## Pa$_{2}$CoS$_{6}$ in P2$_{1}$/c
r2SCAN results
Curie temperature: 28 K
mean field temperature: 36 K
Curie Weiss temperature: 36 K
magnon bandwidth: 33 meV
spin wave stiffness: 116 meV Å²
exchange stiffness: 0.26 pJ/m

## Ni$_{2}$CuSe$_{4}$ in Fd$\bar{3}$m
r2SCAN results
Curie temperature: 296 K
mean field temperature: 334 K
Curie Weiss temperature: 334 K
magnon bandwidth: 417 meV

## In2VO5 in Pna21
r²SCAN+U results
Curie temperature: 35 K
mean field temperature: 81 K
Curie Weiss temperature: 81 K
magnon bandwidth: 71 meV
spin wave stiffness: 54 meV Å²
exchange stiffness: 0.23 pJ/m

## CrPO$_{4}$·H$_{2}$O in C2/c
r²SCAN+U results
Curie temperature: 15 K
mean field temperature: 24 K
Curie Weiss temperature: 24 K
magnon bandwidth: 8.6 meV
spin wave stiffness: 11 meV Å²
exchange stiffness: 0.16 pJ/m

## AgNb2F12 in P-1
r²SCAN+rVV10 results
Curie temperature: 0.64 K
mean field temperature: 2.5 K
Curie Weiss temperature: 2.5 K
magnon bandwidth: 2.5 meV

## HfMnMg$_{2}$O$_{6}$ in R3
r²SCAN+U results
Curie temperature: 7.0 K
mean field temperature: 8.8 K
Curie Weiss temperature: 8.8 K
magnon bandwidth: 3.0 meV
spin wave stiffness: 9.9 meV Å²
exchange stiffness: 0.11 pJ/m

## VTeI in P2$_{1}$/m
r²SCAN+rVV10 results
Curie temperature: 424 K
mean field temperature: 1340 K
Curie Weiss temperature: 1340 K
magnon bandwidth: 635 meV
spin wave stiffness: 281 meV Å²
exchange stiffness: 2.6 pJ/m

## CuCrAsO6 in P42nm
r²SCAN+U results
Curie temperature: 179 K
mean field temperature: 367 K
Curie Weiss temperature: -525 K